{"formula": "Y2GeI2", "sg": "R-3m", "case": "temperature: 600, doping: 20", "xc": "r2SCAN", "ratio of best-axis to polycrystalline power factor (n-type)": 1.50}